Simulation summary

C9H16N3O2P (space group P21) by r2SCAN+rVV10 shifted to the HSE06 gap -> energy at which direct absorption first reaches 1 per micrometre 5.33 eV, theoretical excess of the optical onset over the energy gap 0.14 eV, energy at which direct absorption first reaches 10 per micrometre 5.75 eV, absorption coefficient at 589 nm from direct transitions 0.00 per μm, ideal solar cell efficiency η (thickness L = 0.5 μm, direct absorption) 0.0 %
InB5O8(OH)2 (space group C2) by r2SCAN shifted to the HSE06 gap -> energy at which direct absorption first reaches 1 per micrometre 6.94 eV, theoretical excess of the optical onset over the energy gap 0.29 eV, energy at which direct absorption first reaches 10 per micrometre 7.52 eV, absorption coefficient at 589 nm from direct transitions 0.00 per μm, ideal solar cell efficiency η (thickness L = 0.5 μm, direct absorption) 0.0 %
K4I2O9 (space group P63/mmc) by r2SCAN shifted to the HSE06 gap -> energy at which direct absorption first reaches 1 per micrometre 5.14 eV, theoretical excess of the optical onset over the energy gap 1.12 eV, energy at which direct absorption first reaches 10 per micrometre 5.26 eV, absorption coefficient at 589 nm from direct transitions 0.00 per μm, ideal solar cell efficiency η (thickness L = 0.5 μm, direct absorption) 0.0 %
LaPrO2Br2 (space group P4mm) by r2SCAN+rVV10 shifted to the HSE06 gap (remark: 4f levels left out) -> energy at which direct absorption first reaches 1 per micrometre 5.92 eV, theoretical excess of the optical onset over the energy gap 0.59 eV, energy at which direct absorption first reaches 10 per micrometre 6.31 eV, absorption coefficient at 589 nm from direct transitions 0.00 per μm, ideal solar cell efficiency η (thickness L = 0.5 μm, direct absorption) 0.0 %
Na6Zn(SO4)4·2H2O (space group P-1) by r2SCAN shifted to the HSE06 gap -> energy at which direct absorption first reaches 1 per micrometre 8.06 eV, theoretical excess of the optical onset over the energy gap 1.01 eV, energy at which direct absorption first reaches 10 per micrometre 9.05 eV, absorption coefficient at 589 nm from direct transitions 0.00 per μm, ideal solar cell efficiency η (thickness L = 0.5 μm, direct absorption) 0.0 %
SrB2O4 (space group Cc) by r2SCAN shifted to the HSE06 gap -> energy at which direct absorption first reaches 1 per micrometre 7.97 eV, theoretical excess of the optical onset over the energy gap 0.49 eV, energy at which direct absorption first reaches 10 per micrometre 8.39 eV, absorption coefficient at 589 nm from direct transitions 0.00 per μm, ideal solar cell efficiency η (thickness L = 0.5 μm, direct absorption) 0.0 %
Na4OIBr (space group I4mm) by r2SCAN shifted to the HSE06 gap -> energy at which direct absorption first reaches 1 per micrometre 3.61 eV, theoretical excess of the optical onset over the energy gap 0.06 eV, energy at which direct absorption first reaches 10 per micrometre 5.29 eV, absorption coefficient at 589 nm from direct transitions 0.00 per μm, ideal solar cell efficiency η (thickness L = 0.5 μm, direct absorption) 0.8 %
C6H20FeN14O8 (space group P-1) by r2SCAN+rVV10 shifted to the HSE06 gap -> energy at which direct absorption first reaches 1 per micrometre 3.22 eV, theoretical excess of the optical onset over the energy gap 0.15 eV, energy at which direct absorption first reaches 10 per micrometre 3.29 eV, absorption coefficient at 589 nm from direct transitions 0.00 per μm, ideal solar cell efficiency η (thickness L = 0.5 μm, direct absorption) 2.0 %
InTiF4 (space group C2/c) by r2SCAN+U shifted to the HSE06 gap -> energy at which direct absorption first reaches 1 per micrometre 3.19 eV, theoretical excess of the optical onset over the energy gap 0.20 eV, energy at which direct absorption first reaches 10 per micrometre 4.70 eV, absorption coefficient at 589 nm from direct transitions 0.00 per μm, ideal solar cell efficiency η (thickness L = 0.5 μm, direct absorption) 2.8 %
CsMnHP3O10 (space group C2) by r2SCAN+U shifted to the HSE06 gap -> energy at which direct absorption first reaches 1 per micrometre 3.23 eV, theoretical excess of the optical onset over the energy gap 0.38 eV, energy at which direct absorption first reaches 10 per micrometre 6.60 eV, absorption coefficient at 589 nm from direct transitions 0.00 per μm, ideal solar cell efficiency η (thickness L = 0.5 μm, direct absorption) 2.2 %
C10H10BrNS (space group P-1) by r2SCAN+rVV10 shifted to the HSE06 gap -> energy at which direct absorption first reaches 1 per micrometre 3.49 eV, theoretical excess of the optical onset over the energy gap 0.02 eV, energy at which direct absorption first reaches 10 per micrometre 3.71 eV, absorption coefficient at 589 nm from direct transitions 0.00 per μm, ideal solar cell efficiency η (thickness L = 0.5 μm, direct absorption) 1.3 %
K3TeF7 (space group Cm) by r2SCAN shifted to the HSE06 gap -> energy at which direct absorption first reaches 1 per micrometre 5.90 eV, theoretical excess of the optical onset over the energy gap 0.14 eV, energy at which direct absorption first reaches 10 per micrometre 5.93 eV, absorption coefficient at 589 nm from direct transitions 0.00 per μm, ideal solar cell efficiency η (thickness L = 0.5 μm, direct absorption) 0.0 %